DFT results

According to rev-vdW-DF2, BNH3F3 in solid form (molecular crystal of Pbca symmetry, primitive cell containing 8 formula units) (remark: this method missed its lab check on differences between like compounds) has a ZPE(gas) − ZPE(crystal) of -5.6 kJ/mol.
According to rev-vdW-DF2, solid Cr(tmeda)(BH4)2 (molecular crystal in the C2/c structure, primitive cell of 2 formula units) (remark: this method missed its lab check on differences between like compounds) has a ZPE(gas) − ZPE(crystal) of -5.4 kJ/mol.